DFT results

Task: estimate the r²SCAN result for ZnPt12Hf3 (P4/mmm, No. 123).
Answer: minimum hafnium–platinum bond distance d_min 2.77 Å, shortest Pt–Pt bond length 2.77 Å and minimum platinum–zinc bond distance d_min 2.77 Å